LDA run on A-site-ordered perovskite SrCu3Sn4O12 finished: magnetization M = 0.15 Bohr magnetons per atom
PBEsol+SOC run on MnNi3Al2 in P4/mmm finished: magnetization M = 0.70 Bohr magnetons per atom